Q: What does DFT-r2SCAN give for KFe2P2O8 in R-3, rhombohedral?
A: The largest atomic magnetic moment is 3.69 μB, the volume magnetization μ0M is 0.00 T and the ferromagnetic stabilization energy relative to the lowest competing magnetic order is -6 meV per magnetic atom.

Q: What does DFT-r2SCAN give for V2NbO6 in P42/mnm, tetragonal?
A: The largest atomic magnetic moment is 1.17 μB and the magnitude of the spin polarization at the Fermi level is 100 %.

Q: What does r2SCAN+U give for Pd3MnO6 in Cmmm, orthorhombic?
A: The largest atomic magnetic moment is 4.20 μB, the volume magnetization μ0M is 0.00 T and the ferromagnetic stabilization energy relative to the lowest competing magnetic order is -30 meV per magnetic atom.

Task: estimate the r2SCAN+U result for vanadium antimonate in P-421m, tetragonal.
Answer: largest atomic magnetic moment 1.53 μB, volume magnetization μ0M 0.00 T and ferromagnetic stabilization energy relative to the lowest competing magnetic order -5 meV per magnetic atom

Task: estimate the r2SCAN+U result for UCuSr2O6 in P2/m, monoclinic.
Answer: largest atomic magnetic moment 0.46 μB and volume magnetization μ0M 0.00 T

Task: estimate the DFT-r2SCAN result for AlRh2Mn2 in I4/mmm, tetragonal.
Answer: largest atomic magnetic moment 3.81 μB, volume magnetization μ0M 0.00 T, magnitude of the spin polarization at the Fermi level 0.0 % and ferromagnetic stabilization energy relative to the lowest competing magnetic order -267 meV per magnetic atom

Task: estimate the DFT-r2SCAN result for SnMn4Cs2Te3 in Amm2, orthorhombic.
Answer: largest atomic magnetic moment 4.22 μB, volume magnetization μ0M 0.00 T and ferromagnetic stabilization energy relative to the lowest competing magnetic order -285 meV per magnetic atom

Q: What does DFT-r2SCAN give for BiMnLi in P4/nmm, tetragonal?
A: The largest atomic magnetic moment is 4.16 μB and the volume magnetization μ0M is 0.00 T.

Q: What does DFT-r2SCAN give for Fe2CrGe3 in Cmmm, orthorhombic?
A: The largest atomic magnetic moment is 2.09 μB, the volume magnetization μ0M is 0.74 T, the magnitude of the spin polarization at the Fermi level is 12 % and the ferromagnetic stabilization energy relative to the lowest competing magnetic order is 16 meV per magnetic atom.

Task: estimate the r2SCAN+U result for CoZnSi2O6 in R3, rhombohedral.
Answer: largest atomic magnetic moment 2.53 μB, volume magnetization μ0M 0.00 T and ferromagnetic stabilization energy relative to the lowest competing magnetic order -15 meV per magnetic atom

Task: estimate the DFT-r2SCAN result for Ca2CrReO6 in Fm-3m.
Answer: largest atomic magnetic moment 2.15 μB, volume magnetization μ0M 0.10 T and magnitude of the spin polarization at the Fermi level 100 %

Task: estimate the r2SCAN+rVV10 result for FeRb2I4 in P21/m, monoclinic.
Answer: largest atomic magnetic moment 3.41 μB, volume magnetization μ0M 0.00 T and ferromagnetic stabilization energy relative to the lowest competing magnetic order -4 meV per magnetic atom

Q: What does r2SCAN+rVV10 give for TcBaBr6 in R-3m, rhombohedral?
A: The largest atomic magnetic moment is 2.15 μB, the volume magnetization μ0M is 0.00 T and the ferromagnetic stabilization energy relative to the lowest competing magnetic order is -15 meV per magnetic atom.

Task: estimate the r2SCAN+rVV10 result for NH4MnCl3 in P-43m, cubic.
Answer: largest atomic magnetic moment 4.36 μB, volume magnetization μ0M 0.00 T and ferromagnetic stabilization energy relative to the lowest competing magnetic order -78 meV per magnetic atom
Measurements on NH4MnCl3 (cubic, orthorhombically distorted below TN, Pm-3m) find an ordered moment of 5 μB (for Mn, 4.2 K).

Q: What does r2SCAN+U+rVV10 give for WFe2O6 in Pbcn, orthorhombic?
A: The largest atomic magnetic moment is 3.95 μB, the volume magnetization μ0M is 0.00 T and the ferromagnetic stabilization energy relative to the lowest competing magnetic order is -101 meV per magnetic atom.

Q: What does r2SCAN+U give for Li2CrCl4 in C2/c?
A: The largest atomic magnetic moment is 3.46 μB, the volume magnetization μ0M is 0.00 T and the ferromagnetic stabilization energy relative to the lowest competing magnetic order is -4 meV per magnetic atom.